We ran r2SCAN+D3(BJ) on Ta2Se in P4/nmm, No. 129 and found that its density of states N(E) averaged over approximately EF ± 0.4 eV is 0.529 states/eV per atom. We ran DFT-PBEsol on InPt2F8 in C2/m, No. 12 (+2% (010) biaxial strain) and found that its density of states N(E) averaged over approximately EF ± 0.4 eV is 0.253 states/eV per atom. When Cu4PdSc in F-43m, No. 216 is calculated with HSEsol, the density of states N(E) averaged over approximately EF ± 0.4 eV is 0.463 states/eV per atom and the max. Γ phonon freq. (computed cell) is 339.2 1/cm. We ran hybrid DFT (HSE06) on Ga2CuTi2Zr in I4/mmm, No. 139 and found that its density of states N(E) averaged over approximately EF ± 0.4 eV is 0.606 states/eV per atom. When MgLaNi2Ga2 in C2/m is calculated with vdW-DF3-opt2, the density of states N(E) averaged over approximately EF ± 0.4 eV is 0.646 states/eV per atom. We ran WC on Ni2PtCoAl8 in C2/m, No. 12 and found that its density of states N(E) averaged over approximately EF ± 0.4 eV is 0.353 states/eV per atom. We ran hybrid DFT (HSE06) on HfGe in Fm-3m, No. 225 and found that its density of states N(E) averaged over approximately EF ± 0.4 eV is 0.193 states/eV per atom. We ran MS-B86bl on BaCa3Ag2 in P4mm and found that its density of states N(E) averaged over approximately EF ± 0.4 eV is 0.846 states/eV per atom. When Al6Co4NbTa in I4/mmm, No. 139 is calculated with optB88-vdW, the density of states N(E) averaged over approximately EF ± 0.4 eV is 0.521 states/eV per atom. We ran r2SCAN+SOC on CaSr7As4 in R3m, No. 160 (in the Sr7CaP4 lattice) and found that its density of states N(E) averaged over approximately EF ± 0.4 eV is 0.474 states/eV per atom. When WMoVS4 in Cm, No. 8 is calculated with OFR2 (remark: not the ground state), the density of states N(E) averaged over approximately EF ± 0.4 eV is 0.422 states/eV per atom, the spin polarization near the Fermi level is 21.65 % and the highest spin magnetic moment among all atomic sites is 2.164 Bohr magnetons. We ran r2SCAN+D3(BJ)-ATM on Cu2Nb3 in I4/mmm, No. 139 and found that its density of states N(E) averaged over approximately EF ± 0.4 eV is 0.564 states/eV per atom. We ran GAM on Hg2ZnAu6Pt3 in Cmm2, No. 35 (+2% (100) biaxial strain) and found that its density of states N(E) averaged over approximately EF ± 0.4 eV is 0.340 states/eV per atom, its energy difference ΔE with respect to the unstrained lattice is 3.635 meV atom⁻¹ and its mean in-plane stress (negative in compression) is 1.698 GPa. We ran rVV10 on TiZr3SeTe7 in Pm and found that its density of states N(E) averaged over approximately EF ± 0.4 eV is 0.418 states/eV per atom, its polycrystalline shear modulus in the Voigt-Reuss-Hill approximation is 19.22 GPa, its isotropic Young's modulus in the Voigt–Reuss–Hill (VRH) scheme is 47.74 GPa and its Voigt-Reuss-Hill Poisson ratio ν_VRH is 0.242. When Ir5Fe in Cmmm, No. 65 is calculated with DFT (LDA), the density of states N(E) averaged over approximately EF ± 0.4 eV is 1.151 states/eV per atom and the highest spin magnetic moment among all atomic sites is 1.556 Bohr magnetons. When Al2Au2TiZr in C2/m, No. 12 is calculated with DFT-PBEsol, the density of states N(E) averaged over approximately EF ± 0.4 eV is 0.776 states/eV per atom and the max. Γ phonon freq. (computed cell) is 337.9 1/cm. When Fe4TiS4 in I4/m, No. 87 is calculated with DFT-PBEsol, the density of states N(E) averaged over approximately EF ± 0.4 eV is 0.829 states/eV per atom, the spin polarization near the Fermi level is -21.04 %, the C11 is 116.9 GPa, the C12 is 121.1 GPa, the C13 is 87.84 GPa and the C33 is 240.5 GPa. When RhMnSb in F-43m, No. 216 is calculated with PBEsol+SOC, the density of states N(E) averaged over approximately EF ± 0.4 eV is 0.655 states/eV per atom, the highest spin magnetic moment among all atomic sites is 3.535 Bohr magnetons and the maximum magnitude of the site-projected orbital moment is 0.033 Bohr magnetons. When A15 Mo3Ge in Pm-3n is calculated with rSCAN, the density of states N(E) averaged over approximately EF ± 0.4 eV is 0.482 states/eV per atom. When ZrSc2Pt3Pd3In3 in Imm2 (-2% biaxial strain in the (100) plane) is calculated with DFT (r2SCAN), the density of states N(E) averaged over approximately EF ± 0.4 eV is 0.480 states/eV per atom, the energy difference ΔE with respect to the unstrained lattice is 10.78 meV atom⁻¹ and the mean in-plane stress (negative in compression) is -5.137 GPa. When Mo3V2 in Fmmm, No. 69 is calculated with HISS, the density of states N(E) averaged over approximately EF ± 0.4 eV is 0.496 states/eV per atom. When Sn2Ge3 in Imm2 is calculated with hybrid DFT (HSE06), the density of states N(E) averaged over approximately EF ± 0.4 eV is 0.048 states/eV per atom. When NiLaCa2Sr in P4/mmm, No. 123 is calculated with OFR2, the density of states N(E) averaged over approximately EF ± 0.4 eV is 0.912 states/eV per atom. When Ni5Ge in P-1, No. 2 is calculated with DFT-PBEsol, the density of states N(E) averaged over approximately EF ± 0.4 eV is 1.367 states/eV per atom, the spin polarization near the Fermi level is -12.45 %, the max. Γ phonon freq. (computed cell) is 297.9 1/cm and the highest spin magnetic moment among all atomic sites is 0.169 Bohr magnetons. When NiCu2Y6Mg3 in Cmmm, No. 65 (-1% (010) biaxial strain) is calculated with optB88-vdW, the density of states N(E) averaged over approximately EF ± 0.4 eV is 0.858 states/eV per atom. When PdPtSi in P4/nmm, No. 129 is calculated with DFT-PBEsol, the density of states N(E) averaged over approximately EF ± 0.4 eV is 0.187 states/eV per atom and the max. Γ phonon freq. (computed cell) is 469.0 1/cm. We ran DFT (r2SCAN) on Pd6AgAu3In2 in Cm and found that its density of states N(E) averaged over approximately EF ± 0.4 eV is 0.263 states/eV per atom, its polycrystalline shear modulus in the Voigt-Reuss-Hill approximation is 45.64 GPa, its isotropic Young's modulus in the Voigt–Reuss–Hill (VRH) scheme is 124.5 GPa, its Voigt-Reuss-Hill Poisson ratio ν_VRH is 0.364, its vL (polycrystal) is 4.026 km/s and its transverse sound velocity vt of the polycrystalline aggregate is 1.861 km/s. We ran WC on Ag2Au3Sn in P1 and found that its density of states N(E) averaged over approximately EF ± 0.4 eV is 0.273 states/eV per atom. We ran HISS on AgZnMgSrSi2 in Cm, No. 8 and found that its density of states N(E) averaged over approximately EF ± 0.4 eV is 0.273 states/eV per atom. We ran r2SCAN+rVV10 on PtNiRh10 in I4/mmm, No. 139 and found that its density of states N(E) averaged over approximately EF ± 0.4 eV is 1.292 states/eV per atom, its spin polarization near the Fermi level is -2.99 %, its highest spin magnetic moment among all atomic sites is 0.975 Bohr magnetons and its alloy formation enthalpy from the P4/mmm parent compounds Rh5Pt and Rh5Ni is -11.38 meV atom⁻¹. We ran DFT (r2SCAN) on AlGa2ZnCa in F222, No. 22 and found that its density of states N(E) averaged over approximately EF ± 0.4 eV is 0.199 states/eV per atom and its max. Γ phonon freq. (computed cell) is 291.7 1/cm. When Mg2Hg4TeSSe4 in C2/m is calculated with DFT-PBEsol, the density of states N(E) averaged over approximately EF ± 0.4 eV is 0.330 states/eV per atom.